SrCO3 [#160] by DFT (PBEsol) → static k value 8.5; vs measured: SrCO3 (phase not stated): static permittivity = 8.85 (291 K, at 0.2 MHz)
YInGa2N4 [P3m1] by DFT (PBEsol) (remark: doubtful) → static k value 13.0